Calculated properties

Calculations on zinc-blende indium phosphide with r2SCAN+rVV10 yield a net magnetization of 0.00 μ_B/atom.
Calculations on tetragonal TlAg$_2$AlTe$_4$ (space group No. 82) with r2SCAN+rVV10 yield a modulus of rigidity (G) of 14 GPa and a Young's modulus of 38 GPa.
Calculations on AgSbSO2F6 (space group P21/c) with hybrid DFT (HSE06) yield a theoretical E$_{gap}$ of 4.29 eV.
With r2SCAN+rVV10, we obtain for BiAsTe3 (space group P21/m) a bulk modulus B$_0$ of 30 GPa.